ordered Ba0.5Sr0.5HfO3 (P4/mmm), P4/mmm configuration, 67% heteroatomic pairs by GGA-PBEsol -> energy relative to the P4/mmm order with 33% unlike pairs 2.022 meV/atom
BFN (Ba$_{2}$FeNbO$_{6}$) (P4/mmm, No. 123), P4/mmm site ordering, fraction of unlike pairs = 67% by LDA+U (remark: doubtful: it includes the strain energy of another functional's geometry) -> energy relative to the P4/mmm order with 33% unlike pairs -17.05 meV/atom